compound, theory, remark, result
HfSiO4/Ba3Ti interface, r²SCAN, a learned potential made the glass, work function of the parted electrode 2.303 eV
crystalline TiWN2 on amorphous Al2O3 with 4.5 O/nm² between them, r²SCAN, a learned potential made the glass, work function of the parted electrode 5.836 eV
"Al2O3/crystalline WYN2 interface, with 7 interfacial O atoms per nm²", r²SCAN, a learned potential made the glass, work function of the parted electrode 3.672 eV
"ZrO2/crystalline WZrN2 interface, with 2 interfacial O atoms per nm²", r²SCAN, a learned potential made the glass, work function of the parted electrode 4.794 eV; unrelaxed work of separation 4.361 J/m²